Computed values

1. one Mo atom on free-standing monolayer 1H-MoS2 with a vacancy of one Mo and all its six S neighbours, where it lands: r2SCAN+rVV10 (remark: this method missed its lab check) out-of-plane distance from the centre plane of the sheet 0.51 Å
2. one Ar atom on free-standing monolayer h-BN with a six-atom hole (one ring) whose 6 rim atoms each carry one H, at the saddle point for passage through the sheet: r2SCAN+rVV10 out-of-plane distance from the sheet's midplane 0.15 Å, in-plane distance from the defect centre 0.06 Å, net atomic charge of Ar from Bader analysis -0.01 e, minimum Ar(guest)–H(sheet) distance 2.14 Å, pore expansion ⟨Δr<sub>∥</sub>⟩ (mean in-plane displacement of the nearest atoms, positive away from the guest) 0.18 Å, maximum displacement of the membrane atoms 1.47 Å